DFT results

Ca2SbPO6 (Fm-3m), pressure: 8 GPa | GGA-PBE | lattice parameter a: 7.743 Å | ρ: 4.706 g/cc | mean nearest-neighbour (NN) spacing: 1.963 Å | smallest first-neighbour distance of antimony: 2.161 Å | longest Sb bond length in the first coordination shell: 2.161 Å | volumetric strain: -4.564 %
GaAlN2 (P3m1), pressure: 7.5 GPa | GGA-PBEsol | lattice parameter a: 3.111 Å | lattice parameter c: 10.06 Å | ρ: 4.915 g/cc | mean nearest-neighbour (NN) spacing: 1.889 Å | smallest first-neighbour distance of aluminum: 1.876 Å | longest Al bond length in the first coordination shell: 1.886 Å
CdZn3SO3 (Pm), -0.75% (001) biaxial strain | GGA-PBEsol | lattice parameter a: 5.432 Å | b-axis lattice constant: 3.438 Å | lattice parameter c: 6.270 Å | ρ: 5.513 g/cc | mean nearest-neighbour (NN) spacing: 2.024 Å | smallest first-neighbour distance of cadmium: 2.177 Å
In4GaAlAs6 (Cm), pressure: 4 GPa | r²SCAN | lattice parameter a: 18.07 Å | b-axis lattice constant: 4.133 Å | lattice parameter c: 8.265 Å | ρ: 5.557 g/cc | mean nearest-neighbour (NN) spacing: 2.509 Å | smallest first-neighbour distance of indium: 2.575 Å
romarchite (SnO), -1.6% (001) biaxial strain | PBE+D3(BJ) | lattice parameter a: 3.776 Å | lattice parameter c: 4.793 Å | ρ: 6.546 g/cc | mean nearest-neighbour (NN) spacing: 2.228 Å | smallest first-neighbour distance of tin: 2.228 Å | longest Sn bond length in the first coordination shell: 2.228 Å; vs experimental value: unstrained SnO (tetragonal, P4/nmm): a = 3.802, c = 4.836 Å; unstrained SnO (tetragonal, PbO (red) type, P4/nmm): density 6.25 g/cm³
Cd5Zn3SSe7 (R3m) | GGA-PBEsol | lattice parameter a: 4.149 Å | lattice parameter c: 82.11 Å | ρ: 5.465 g/cc | mean nearest-neighbour (NN) spacing: 2.520 Å | smallest first-neighbour distance of cadmium: 2.512 Å | longest Cd bond length in the first coordination shell: 2.636 Å
TiW (P4/mmm) | GGA-PBEsol | lattice parameter a: 2.643 Å | lattice parameter c: 4.573 Å | ρ: 12.04 g/cc | mean nearest-neighbour (NN) spacing: 2.643 Å
BaSrHfSnO6 (Pmmm), uniaxially strained by -0.8% along [010] | r²SCAN | lattice parameter a: 4.140 Å | b-axis lattice constant: 5.765 Å | lattice parameter c: 5.840 Å | ρ: 7.364 g/cc | mean nearest-neighbour (NN) spacing: 2.218 Å | smallest first-neighbour distance of oxygen: 2.043 Å
Sn3Ge5 (Pm) | r²SCAN | lattice parameter a: 6.018 Å | b-axis lattice constant: 4.256 Å | lattice parameter c: 17.05 Å | ρ: 5.473 g/cc | mean nearest-neighbour (NN) spacing: 2.547 Å | conventional unit cell angle β: 90.05 °
β-Pt2Si, uniaxially strained by +3.6% along [0001] | r²SCAN | lattice parameter a: 6.399 Å | lattice parameter c: 3.745 Å | ρ: 15.69 g/cc | mean nearest-neighbour (NN) spacing: 2.393 Å | smallest first-neighbour distance of platinum: 2.348 Å | longest Pt bond length in the first coordination shell: 2.890 Å; vs experimental value: unstrained Pt2Si (Fe2P type, P-62m): a = 6.44, c = 3.573 Å; unstrained Pt2Si (β, Fe2P type, P-62m): density 16.271 g/cm³ (X-ray density)
FeRu3Zn2Ge2 (I4mm) | GGA-PBE | lattice parameter a: 4.278 Å | lattice parameter c: 11.97 Å | ρ: 9.628 g/cc | mean nearest-neighbour (NN) spacing: 2.565 Å
Cu3TaSe3S (R3m) | GGA-PBEsol | lattice parameter a: 7.793 Å | lattice parameter c: 9.801 Å | ρ: 6.191 g/cc | mean nearest-neighbour (NN) spacing: 2.355 Å | smallest first-neighbour distance of sulfur: 2.303 Å | longest S bond length in the first coordination shell: 2.311 Å